NiBi2TiS6 (space group R3) by DFT (PBEsol) (remark: not the ground state) → length of lattice vector a 6.556 angstrom, c-axis length 16.40 angstrom